Simulation summary

Formula; System; Theory; Isotropic component of the boron-11 hyperfine interaction [MHz]; Axial part b of the boron-11 hyperfine tensor (where A∥ = a + 2b) [MHz]; ¹¹B quadrupolar coupling constant CQ [MHz]; Spin density integrated over the atom's Voronoi cell [electrons]
hexagonal boron nitride; substitutional magnesium on the boron site neighboring a vacancy on the nitrogen sublattice, at the measured lattice, charge -1, spin 1/2, about Cs symmetry, nucleus: B with 2 N at 1.46 to 1.55 Å, with the most spin, mean of 2 alike; DD-PBE0 on HSE06 geometries; 16.4; 16.8; 2.07; 0.286
2H-aluminium nitride; substitutional boron on the aluminum site neighboring substitutional beryllium on the aluminum site, charge 0, spin 1/2, about C1 symmetry, nucleus: B with 4 N at 1.60 to 1.67 Å, part of the defect, 1.6 Å from the atom with the most spin; DD-PBE0 on HSE06 geometries; -22.5; 2.56; 0.31; -0.012